Calculated properties

anion bond dissociation (AsH⁻ → H + As⁻, gas phase) by ωB97M-V//ωB97X-D3(BJ) (remark: not checked against measurements) -> fragmentation energy at 0 K 3.03 eV
amorphous indium gallium oxide with an atomic In:Ga ratio of 3:1, Ga atom (bonded to 5 O; 2.67 Å from the defect) at an O vacancy holding one H (charge +1; as H on metal; the missing O was bonded to 1 In and 2 Ga; nearest metals Ga at 2.1 Å, In at 2.3 Å, Ga at 2.7 Å, Ga at 3.3 Å and In at 3.5 Å) by r²SCAN (remark: not checked against measurements; a learned potential made the glass; without the cell's charged background, about 0.2 eV higher per unit of positive charge; with the core hole its sign may differ) -> initial-state Ga 1s core-level binding energy shift relative to the Ga average in the defect-free film -0.10 eV, ΔEB(Ga 1s, initial state) with respect to the same site in the defect-free cell 0.22 eV
parallel InSe bilayer along the AbbA BccB → AbbA CaaC sliding path, at -2% biaxial strain, sites lettered from the bottom, anions in capitals by optB86b-vdW (remark: not checked against measurements; sensitive to the choice of valence shells) -> interlayer binding energy Eb 18.89 meV Å⁻², energy barrier for interlayer sliding 17.49 meV per unit cell, energy barrier per unit area for interlayer sliding 1.300 meV Å⁻², peak shear stress between the layers 287 MPa
CH3F adsorbed on the Rh(111) surface by rev-vdW-DF2 -> adsorption-induced change in zero-point energy 0.02 eV, adsorbate net charge from Bader charge analysis -0.03 e, work function change upon adsorption at one adsorbate per 1.01 nm² -0.54 eV, highest harmonic vibrational frequency of the adsorbate 3041 cm^-1
polar o-phase of ZrO2 (space group Pca2_1) doped with Mo at 12.5% of cation sites and charge-balanced by vacancies on 6.25% of cation sites, stress-free, one quasi-random Zr26Mo4O64 cell, single domain, axis 1 the long one and 3 along the polarization as counted from fluorite by GGA-PBEsol (remark: not checked against measurements; functionals disagree widely) -> d33,f with in-plane substrate clamping, along c -5.85 pm/V
SiFI3 on tetragonal WSi2(112) with Si termination by optB88-vdW//rev-vdW-DF2 (remark: the same calculation in rev-vdW-DF2 missed its lab check) -> ΔE_ads (negative for stable adsorption) -0.87 eV, energy of formation from HF(g), SiH4(g), HI(g) and H2(g) -4.14 eV
the gas-phase oxidative addition RhCl(PF3) + NH3 → RhH(NH2)Cl(PF3) by ωB97M-V//ωB97X-D3(BJ) -> Eckart tunneling coefficient of the highest-lying TS along the singlet reaction path at 100 °C 1.9, Eckart tunneling coefficient of the highest-lying TS along the singlet reaction path at 200 °C 1.5, Eckart tunneling coefficient of the highest-lying TS along the singlet reaction path at 300 °C 1.3, Eckart tunneling coefficient of the highest-lying TS along the singlet reaction path at 400 °C 1.2
monoclinic (P21/c) HfO2 with N on 3.12% of the anion sites and F on 3.12% of the anion sites, stress-free, Hf32O60N2F2 cell by r2SCAN+rVV10 -> angle between the a and c axes of the monoclinic cell (β) 99.5 degrees, volume/cation 34.42 Å³
La-doped tetragonal (P42/nmc) ZrO2 with La on 12.5% of cation sites and compensating vacancies on 3.12% of O sites, clamped to the polar phase's (111) plane at 0% biaxial strain, in its own lowest orientation, one quasi-random Zr28La4O62 cell by GGA-PBEsol (remark: not checked against measurements; the tetragonal cell is distorted, and is tetragonal only on average) -> ⟨ε∞⟩ 5.46
the second transition state in the aqueous cleavage of the Si-H bond of Si-H on the dimer of a nine-atom cage cut from Si(100) and capped with H (a cluster model of silicon) by HF2⁻, 3 further explicit waters, etchant at 1 mol/L, associative path; at this point: Si-H breaks and H transfer by ωB97M-V/SMD//B3LYP-D4 -> Si-H Wiberg bond order (bond to the leaving group) 0.36, q_IAO(central Si) 0.55 e, IAO-derived partial atomic charge on the H being displaced -0.30 e
gas-phase dissociation SnH2(NHMe2)⁻ (in loosely held pieces) → SnH(NHMe2)⁻ (as loosely held pieces) + H by ωB97M-V//ωB97X-D3(BJ) (remark: not checked against measurements) -> fragmentation energy at 0 K 2.67 eV
β-Si3N4, phosphorus dopant on a silicon site (P_Si), charge +1 by r²SCAN (remark: such values missed their lab check; the frozen core may make Si's shifts 10 to 20% too large) -> Si 2p ΔBE (initial state, defective minus perfect crystal, 2-atom average at 2.9 Å from the defect center) 0.72 eV, Si 2p ΔBE (initial state, defective minus perfect crystal, 4-atom average at 3.0 Å from the defect center) 0.70 eV, Si 2p ΔBE (initial state, defective minus perfect crystal, 2-atom average at 3.1 Å from the defect center) 0.70 eV